[optB88-vdW//rev-vdW-DF2] HBr(ads) + O(ads) → OH(ads) + Br(ads) on Si-terminated Mo3Si(110) (remark: not checked against measurements): reaction energy for separately adsorbed reactants and products = -1.02 eV
[HSE06-D3(BJ)//r²SCAN+rVV10] hydroxylated α-cristobalite SiO2(101) with 4.9 single silanols per nm², etch step (*O)3Si(OH) + HCl(g) → (*O)3SiCl + H2O(g) (HCl replacing OH), 1.63 nm² cell (remark: not checked against measurements): pre-reaction adsorption energy, negative for a bound state = -0.45 eV, net reaction energy including product desorption, relative to the separated reactants = 0.19 eV, reaction energy from the separated reactants to the separated products, at the best site found = 0.10 eV, energy of the adsorbed product state with respect to the separated reactants = -0.17 eV, energy change on desorption of the gaseous product = 0.36 eV
[ωB97X-D3(BJ)] gaseous NbF4Cl⁻, doublet, anion of: chlorotetrafluoroniobium: net atomic charge of niobium in the Hirshfeld scheme = 0.77 e, least positive Hirshfeld partial charge among the fluorine atoms = -0.38 e, most positive stockholder (Hirshfeld) charge of any F atom = -0.30 e, net atomic charge of chlorine in the Hirshfeld scheme = -0.44 e, spin population (Hirshfeld) of the niobium atom = 0.82, minimum F atomic spin population (Hirshfeld) = 0.00
[r2SCAN] HfZrO4 in Pc, W on Hf's site next to a vacancy of Zr, polar orthorhombic phase, Hf and Zr in alternate (001) planes, charge -2 (remark: such values missed their lab check): initial-state O 1s core-level shift ΔE_B with respect to the perfect crystal for the atom at 3.1 Å from the defect centre = -0.07 eV, initial-state O 1s core-level shift ΔE_B with respect to the perfect crystal for the atom at 3.2 Å from the defect centre = -0.99 eV, initial-state O 1s ΔBE referenced to the defect-free host (1 atom, distance to defect center 3.6 Å, algebraic minimum over 2 nonequivalent sites at that distance) = -0.96 eV, initial-state O 1s core-level shift (CLS, binding-energy scale) from pristine bulk for one atom in the shell 3.6 Å from the defect center, higher in value of the shell's 2 site classes = -0.24 eV, initial-state O 1s core-level shift ΔE_B with respect to the perfect crystal for the atom at 3.7 Å from the defect centre = -1.10 eV, initial-state O 1s core-level shift ΔE_B with respect to the perfect crystal for the atom at 3.8 Å from the defect centre = 0.38 eV
[r²SCAN ΔSCF on r²SCAN+rVV10 geometries] bare RuAl(110), surface Ru atom (bonded to H, 6 Al and 4 Ru, and to Si of the adsorbate; 0.1 Å above the adsorbate-free surface's top heavy atom; one of 2 alike) beside reacted SiH3Cl (split into SiH (on Ru), 2 × H (on Ru) and Cl (on Al and Ru)), coverage 1.00 per nm² (remark: its lab check passed, but had no case like this; its calibration, in a metal, may not carry over; other products may be lower): ruthenium 3d5/2 electron binding energy below the Fermi level after calibration against a single experimental peak = 279.05 eV
[B2GP-PLYP-D3(BJ)//ωB97X-D3(BJ)] gas-phase ion-pair formation e⁻ + AuMe2(PMe3) → AuMe(PMe3)⁺ + CH3⁻ + e⁻ (remark: not checked against measurements): 0 K thermochemical threshold energy = 7.94 eV
[PBE0-D3(BJ)] gas-phase reaction Se(NMe2)2 → Se(NMe2) + NMe2 (remark: not checked against measurements): DH_298 (bond dissociation enthalpy) = 170.1 kJ/mol, reaction entropy at 298 K and 1 bar = 205 J/(mol K)
[HSE06 on r²SCAN+rVV10 geometries] CaGeO3 with the defect pyrochlore structure, stress-free (remark: not checked against measurements; the defect-pyrochlore cell's phonons weren't tested): total energy referenced to the perovskite polymorph = 1252.0 meV per formula unit